Computed values

When the band of the Si-O stretch of OH bonded to Si (mixed with the motion of the slab's own bonds; 3 modes per cell) at the reacting site after the step O-H* + HfBr4 → O-HfBr3* + HBr on α-cristobalite SiO2(101) surface with 4.9 single silanol groups per nm² (1.6 nm² per periodic cell) is calculated with GGA-PBEsol (remark: the product may have lower forms), the ⟨d⟩ of the stretching bonds is 1.630 angstrom.